Computed values

Task: estimate the r2SCAN result for Ba5Mg (100) in C2/m (13.6 Å film).
Answer: work function 2.4 eV

Task: estimate the N12-SX result for Cs2PbF2Cl2 (100) in I4/mmm (4.9 Å film).
Answer: calculated band gap Eg 5.1 eV

Task: estimate the r2SCAN result for MgSiPAs (010) in Cc (4.1 Å film).
Answer: calculated minimum direct band gap 1.606 eV

Q: What does PBEsol give for YFeCrSi2 in I-4m2?
A: The net magnetic moment μ is 0.6 Bohr magnetons per atom.

Q: What does LDA give for the (11-20) surface of ScCrAs2 in R-3m (7.5 Å film)?
A: The calculated band gap Eg is 0.0 eV.

Task: estimate the EAM (force field) result for TaWMo2 (010) in Imm2 (9.0 Å film).
Answer: specific surface energy 2.3 J/m2

Task: estimate the HSE06 result for ordered In0.25Al0.375Ga0.375P0.75Sb0.25 in Cm.
Answer: calculated band gap Eg 0.6 eV

Q: What does PBEsol give for Ti3MoSi4 (110) in Cmc21 (11.7 Å film)?
A: The calculated band gap Eg is 0.0 eV.

Task: estimate the r2SCAN+D3(BJ) result for KSO4 in P-1.
Answer: calculated largest eigenvalue gap in the neighborhood of the Fermi level 4.605 eV and calculated HOMO-LUMO gap 4.605 eV

Q: What does HSE06 give for a (11-20) film of ZrTa2WC4 (about 8 Å thick)?
A: The calculated band gap Eg is 0.0 eV.

Task: estimate the LDA result for ordered AlP0.6Sb0.4 in Imm2.
Answer: orientationally averaged effective hole mass (harmonic average) 0.328 mₑ

Q: What does r2SCAN give for AuSn3Sb (010) in P21/c (6.7 Å film)?
A: The avg. NN distance rNN is 2.819 Å, the separation of the film's two opposite outermost atomic planes is 5.735 Å and the shortest interatomic distance d_min is 2.727 Å.

Task: estimate the HSE06 result for Se at the Sn position in strontium stannate (SrSnO3) in Imma (1 in 6).
Answer: calculated largest eigenvalue gap in the neighborhood of the Fermi level 2.658 eV and calculated HOMO-LUMO gap 2.658 eV
Experimentally, undoped SrSnO3 (orthorhombic perovskite, Pnma) has a band gap of 4.27 eV (indirect).

Q: What does HISS give for the (11-20) surface of In4N3As in P3m1 (9.2 Å film)?
A: The IP is 4.9 eV.

Task: estimate the mBEEF result for Hg at the In position in Cs2RbInI4 in P2/m (1 in 4) (remark: doubtful: it includes the strain energy of another functional's geometry).
Answer: substitution energy 1.4 eV

Q: What does HSE06 give for a neutral Pt vacancy (next to 6 Se) in Pt3Se4 in R-3m (28-atom cell, Se-rich) (remark: doubtful: it includes the strain energy of another functional's geometry)?
A: The formation energy is 3.0 eV.

Q: What does LDA give for Ca3Ag2 (101) in P4/mbm (11.4 Å film)?
A: The density of states N(E) averaged over approximately EF ± 0.2 eV is 0.703 states/eV per atom.

Q: What does PBEsol give for Rh at the Cu position in delafossite copper gallium oxide (14.3% Rh) (remark: doubtful)?
A: The total spin magnetic moment of the cell is 0.125 μ_B and the highest spin magnetic moment among all atomic sites is 0.096 μ_B.

Q: What does HSE06 give for FeCoNi4 (110) in Pmm2 (6.0 Å film) (remark: doubtful)?
A: The spin polarisation near the Fermi level is -25.00 %.

Task: estimate the r2SCAN result for Cu2CdIn2Se5 (010) in Cm (4.1 Å film).
Answer: electron affinity 3.9 eV

Q: What does HSE06 give for a neutral vanadium vacancy (next to 2 C and 4 N) in Ti4V3C2N5 in P-1 (28-atom cell, from the pure elements) (remark: doubtful: it includes the strain energy of another functional's geometry)?
A: The formation energy is 2.6 eV.

Q: What does r2SCAN+D4 give for MgAu2Bi (110) in P4/mmm (7.3 Å film) (remark: doubtful: it includes the strain energy of another functional's geometry)?
A: The specific surface energy is 0.7 J/m2.

Q: What does HSE06 give for a slab cut parallel to the (100) plane of ZrRh2 (about 11 Å thick, with As for the outermost Rh)?
A: The calculated band gap Eg is 0.0 eV.

Q: What does r2SCAN give for Al substituting for Fe in Fe2CoPt3Ni2 in Pmmm (1 in 8)?
A: The cell length a is 3.610 Å, the unit-cell parameter b is 3.800 Å, the c is 7.540 Å, the mean dopant-site bond length (CN = 12) is 2.648 Å and the volume change per atom is 0.114 %.